compound  system  method  remark  vibrational frequency in the harmonic approximation [cm-1]
hydroxylated monoclinic ZrO2(-111) (bridging OH density 4.5 nm⁻²)  band of the Zr-O stretch of O bonded to Hf and Zr (mixed with the antisymmetric Zr-O stretch of O bonded to Hf and three Zr; one mode per cell) at the reacting site after the step O-HfCl3* + H2O → O-HfCl2(OH)* + HCl (earlier: HfCl4 binds at O-H and loses Cl as HCl), slab model with a cell area of 1.3 nm²  GGA-PBEsol  such values missed their lab check in r2SCAN+rVV10; the product may have lower forms; less sure, as it couples to atoms that were held  590